Calculated properties

compound; system; method; remark; result
a free-standing (111) film of 5 cation layers cut from cubic (Fm-3m) ZrO2; with 2 H2O taken up on each face per 45 Å² cell; LDA on r2SCAN+rVV10 geometries; not checked against measurements; relative energy of the parent bulk polymorph, referenced to bulk monoclinic P21/c 94.9 meV per cation
vacuum-separated HfO2 (011) slab containing 8 cation layers and constructed from the monoclinic structure (space group P21/c); with 1 HF taken up on each face per 37 Å² cell; r2SCAN+rVV10; not checked against measurements; "γ_surf (mean of both faces, relative to the crystal and free HF at 0 K) 0.7 J/m^2; excess energy over the bulk monoclinic (P21/c) polymorph and free HF molecules at 0 K 192.4 meV per cation; ΔE_ads per HF vs. the bare slab (exothermic if negative) -3.076 eV"
decomposition of surface-bound N2 to 2 surface-bound nitrogen atoms on Rh(111) already carrying 7.0 Cl per nm²; 1.01 nm² cell; rev-vdW-DF2; "this method missed its lab check on clean surfaces' barriers; the layer rearranges into a higher form than its reference, and a lower one may exist; it binds differently on the clean surface"; transition-state energy relative to that on the clean surface, both referenced to the gas phase 1.56 eV
reaction Al(Me-amd)Cl2* → Al(Me-amd)Cl* + Cl* on Al-terminated RuAl(100); Me-amd: N,N'-dimethylacetamidinate; harmonic transition-state theory on r2SCAN+rVV10//rev-vdW-DF2; the same calculation in rev-vdW-DF2 missed its lab check on barriers; "log₁₀ of the forward rate constant k_f (s⁻¹) at 200 °C 4.9; log₁₀ of the forward rate constant k_f (s⁻¹) at 300 °C 6.3; log₁₀ of the forward rate constant k_f (s⁻¹) at 400 °C 7.3; common logarithm of the rate constant of the back reaction in s⁻¹ per site, at 300 °C and unit coverages 13.1; log10 of the reaction probability per incident gas molecule at 300 °C 0.0"
reaction MoCp(CO)2(NO)* → MoCp(CO)2* + NO* on Mo(321); -; harmonic transition-state theory on r2SCAN+rVV10//rev-vdW-DF2; "the same calculation in rev-vdW-DF2 missed its lab check on barriers; it probably has a faster way to split; only an estimate, as no saddle converged"; "log₁₀ of the forward rate constant k_f (s⁻¹) at 200 °C 7.5; log₁₀ of the forward rate constant k_f (s⁻¹) at 300 °C 8.7; log₁₀ of the forward rate constant k_f (s⁻¹) at 400 °C 9.5; common logarithm of the rate constant of the back reaction in s⁻¹ per site, at 300 °C and unit coverages 5.6; log10 of the reaction probability per incident gas molecule at 300 °C 0.0"
the first transition state in the aqueous cleavage of the Si-H bond of Si(SiH3)2(OH)-H (a cluster model of silicon) by OH⁻; "3 further explicit waters, etchant at 1 mol/L, associative path; at this point: Si-O forms"; ωB97M-V/SMD//B3LYP-D4; -; "Wiberg bond index of the Si–H bond to the leaving group 0.83; IAO charge on the central Si atom 0.72 e; IAO-derived partial atomic charge on the H being displaced -0.23 e; Wiberg bond index (WBI) for the incipient Si–O bond 0.17"
Gd-doped wurtzite Al0.67Sc0.33N with Gd on 16.7% of cation sites; stress-free, one quasi-random Al24Sc16Gd8N48 cell, single domain; PBEsol; not checked against measurements; "piezoelectric coefficient e33 2.90 C m⁻²; piezoelectric coefficient e31 -0.80 C m⁻²; piezoelectric coefficient e15 -0.26 C m⁻²; clamped-film piezoelectric coefficient e31,f -3.10 C m⁻²"
chromium adatom on a free-standing trigonal-prismatic (2H) MoTe2 monolayer; -; rev-vdW-DF2; "the same atoms are lower as another defect; not checked against measurements"; binding energy of the free neutral atom to the sheet (positive if bound) 1.11 eV